Calculated properties

Q: What does r²SCAN+rVV10 give for a neutral missing S atom in Sr₃Sn₅S₁₂ (space group Ia-3d, no. 230) (S-rich)?
A: The formation energy without structural relaxation is 2.01 eV and the change in total magnetic moment is 0.0 Bohr magnetons.

Task: estimate the r2SCAN result for the (110) facet of A15 Nb₃Ga (terminated by half a layer of Nb over Nb and Nb).
Answer: WF 3.83 eV